At the HSE level, Hf2Ti2Ru in R-3m, #166 (on the lattice of Ti2Nb2Ru) shows a density of states N(E) averaged over approximately EF ± 0.2 eV of 0.514 states/eV per atom.
According to HSE03, RhNi in P4/mmm, #123 has a density of states N(E) averaged over approximately EF ± 0.2 eV of 0.805 states/eV per atom and a mean carrier speed at the Fermi energy of 5.841 10⁵ m/s.
At the GGA-PBEsol level, TiOs2Pb in Fm-3m, #225 shows a density of states N(E) averaged over approximately EF ± 0.2 eV of 0.207 states/eV per atom, a mean carrier speed at the Fermi energy of 2.067 10⁵ m/s, a GH of 94.91 GPa, an E_VRH of 250.9 GPa, a C11 of 350.1 GPa and a C12 of 177.6 GPa.
At the GGA-PBEsol level, Ti3O4 in I4/mmm, #139 shows a density of states N(E) averaged over approximately EF ± 0.2 eV of 0.307 states/eV per atom.